At the r²SCAN level, a Ga vacancy with added H near the interface of amorphous HfO2 on amorphous InGaZnO4 (1.0 Å into the amorphous InGaZnO4 from interface 1) (remark: one site in one model; includes a wider rearrangement of the stack; the defect moves or rebonds away from this site; not checked against measurements) shows a binding energy (positive if bound) relative to interstitial H 5.8 Å into the amorphous InGaZnO4 (Fermi level at the CBM of amorphous InGaZnO4) of 0.72 eV. At the PBEsol ΔSCF on r2SCAN geometries level, V_Y-Zr_Y in cubic yttrium(III) oxide (Ia-3, No. 206) (charge -2, on the Y site with 6 O at 2.28 Å and the Y site with 6 O at 2.25 to 2.33 Å, atom: Zr with 6 O at 1.99 to 2.29 Å, part of the defect) (remark: such values missed their lab check, which had only other elements) shows a core-level Zr 3d binding-energy shift (relative to Zr on Y's site at charge +1) of -1.04 eV. At the r²SCAN level, beryllium selenide (F-43m, No. 216) (shear plane (111), shear direction [11-2], remaining stresses zero) shows a true shear stress (at 1.4% shear strain) of 0.65 GPa, a true shear stress (at 3.5% shear strain) of 1.57 GPa, a true shear stress (at 7% shear strain) of 2.95 GPa, a true shear stress (at 10.5% shear strain) of 4.16 GPa, a true shear stress (at 14% shear strain) of 5.19 GPa and a true shear stress (at 17.5% shear strain) of 6.06 GPa. At the r2SCAN ΔSCF level, an O atom (neighbours Ga at 1.85 Å (which has 4 O), Ga at 1.91 Å (5 O), Ga at 2.10 Å (5 O); 2.45 Å from the defect) at interstitial H (charge -1; as H on metal; nearest metals Ga at 1.5 Å, Ga at 2.6 Å, Ga at 2.7 Å, In at 2.8 Å and Ga at 3.1 Å) in a-InGaO (In:Ga = 1:5) (remark: not checked against measurements; a learned potential made the glass; usually not the lowest form at this charge; includes a lasting rearrangement of the glass; without the cell's charged background, about 0.2 eV higher per unit of positive charge) shows a core-level O 1s binding-energy shift (relative to its element's mean in the defect-free film) of -0.66 eV. According to r²SCAN, a substrate-free layer, 0.67 nm thick, parallel to the (100) plane of niobium monophosphide (I41md, No. 109) (thickness: 4 atomic layers, adsorbate: O (ordered, top side only), coverage: 2.6 atoms/nm²) (remark: magnetic here, unlike the bulk, perhaps spuriously; functionals differ widely on its moments) has a density of states at the Fermi level (per atom of the conductor) of 0.417 states/(eV atom). According to BEEF-vdW on rev-vdW-DF2 geometries, an ordered monolayer of the thiol C4H10S (R-SH → RS* + H*, R = butyl, H* on a surface anion) on rutile GeO2, clean (110) surface (packing density 2.8 molecules/nm², 1 per supercell) (remark: not checked against measurements; sensitive to the slab's thickness) has a reaction energy per molecule (from the uncoated surface and the gas, negative if favourable) of -1.32 eV. According to rev-vdW-DF2, adsorbed N2 on Si/Ti-terminated Ti5Si3(0001) (remark: this method missed its lab check on binding energies; the program warned about an electronic state) has a harmonic free energy of adsorption at 10 Pa (200 °C) of -1.29 eV, a harmonic free energy of adsorption at 10 Pa (300 °C) of -1.04 eV and a harmonic free energy of adsorption at 10 Pa (400 °C) of -0.80 eV. According to rev-vdW-DF2//r2SCAN+rVV10, the reaction 1/2 Br2(g) → Br(surface) on rhodium (111) surface, bare before adsorption, with 4.0 × 10¹⁴ Br atoms/cm² adsorbed (0.75 nm² surface cell) (remark: r2SCAN+rVV10 missed its lab check; r2SCAN+rVV10's magnetism here may be an artefact) has a mean reaction energy (from zero up to this coverage) of -2.11 eV and a mean reaction energy (from 1.3 per nm² up to this coverage) of -2.09 eV. At the r2SCAN-D4//ωB97X-D3(BJ) level, the gas-phase dissociation Hf(NHtBu)(OMe)3 → Hf(NHtBu)(OMe)2 + OCH3 (remark: not checked against measurements) shows a bond dissociation energy at 0 K of 4.88 eV. According to r²SCAN, an O atom (bonded to 1 In, 1 Ga and 1 Zn; 3.61 Å from the defect) at interstitial H (charge +1; as a hydroxyl; nearest metals In at 2.5 Å, In at 2.6 Å, Zn at 2.6 Å, In at 2.7 Å and Zn at 2.7 Å) in amorphous In-Ga-Zn oxide (In:Ga:Zn = 5:1:3) (remark: not checked against measurements; a learned potential made the glass; without the cell's charged background, about 0.2 eV higher per unit of positive charge; with the core hole its sign may differ) has an initial-state O 1s binding-energy shift (relative to its element's mean in the defect-free film) of -0.46 eV and an initial-state O 1s binding-energy shift (relative to the same atom without the defect) of -0.09 eV. According to r2SCAN on HSE06 geometries, Hf_Si-As_Si in low quartz (silicon(IV) oxide) (charge 0, spin 1/2, about C1 symmetry, nucleus: O with 1 Si at 1.63 Å, 1 As at 1.86 Å and 1 Hf at 2.84 Å, 1.86 Å from the atom with the most spin) (remark: this charge is never the stable one; in a test radical the isotropic part was over 25% off the all-electron value) has an isotropic ¹⁷O hyperfine coupling a of -134 MHz and an axial ¹⁷O hyperfine coupling b (A∥ = a + 2b) of -39.5 MHz. According to HSE, Sc on In's site in ZnInGaO4 (R3m) (remark: this charge state isn't settled) has a distance from the Sc atom to its nearest neighbour, O (charge +2) of 2.02 Å and a displacement of the Sc atom from the lattice site (charge +2) of 0.39 Å.